Compound, Symmetry, Theory, Energy of formation [eV per atom]
Ti12Cu3Ni, #139, r2SCAN+rVV10, -0.09